First-principles data

Task: estimate the r²SCAN+rVV10 result for antimony cluster containing 4 atoms, supported on tungsten(110) (most stable three-dimensional or standing geometry).
Answer: shortest Sb-Sb distance in the cluster 2.62 angstrom, shortest distance to a surface W atom 2.71 angstrom, Σq_Bader over the cluster atoms -0.65 e, cluster-projected net spin moment, Hirshfeld scheme 0.0 Bohr magnetons and metal–support adhesion energy of the whole cluster, with the free cluster held in its adsorbed shape (positive if bound) 7.96 eV